Formula & Symmetry & Case & Functional & Remark & Result \\
\hline
Mo$_3$Si & Pm$\bar{3}$n, #223 & He$_\text{i}$ migration & PBEsol on rescaled r2SCAN geometries & not checked against measurements & E$_m$ (3D diffusion, without ZPE) 0.27 eV; activation energy for three-dimensional migration including r2SCAN zero-point energy 0.25 eV \\
Ge(100)-(2×1):H with H–Ge–Ge–H dimers & - & N atom (in C8H24N4Ta; bonded to 2 C and Ta; N-C 1.45 Å, N-Ta 1.97 Å; one of 3 alike) of the adsorbed product of the step Ge-H* + Ta(NMe2)5 → Ge-Ta(NMe2)4* + HNMe2, surface concentration Γ = 0.78 nm⁻² & HSE06 ΔSCF on r2SCAN+rVV10 geometries & its lab check passed, but had no case like this; the product may have lower forms & N 1s core-level binding energy (CLBE, from the surface's pre-adsorption vacuum level, aligned to one measured peak) 403.32 eV \\
Ti/Ni(100), single adatom at a close-packed step & - & - & RPBE & the same calculation in r2SCAN+rVV10 missed its lab check on metal adatoms; one such structure, met by chance & adsorption energy relative to the gas-phase atom after incorporation into or restructuring of the surface -5.725 eV \\
aqueous-phase Si–N bond scission by F⁻/NH$_4$⁺ in the SiN_x model cluster Si(NHSiH$_3$)(NH$_2$)$_2$-NHSiH$_3$ & - & associative route in 1 M pre-associated etchant with 3 extra explicit solvent waters & ωB97M-V/C-PCM//B3LYP-D4 & this method missed its lab check & relative free energy of the product complex (PC) at 25 °C, with the sum of the isolated reactants set to zero -37.8 kJ/mol \\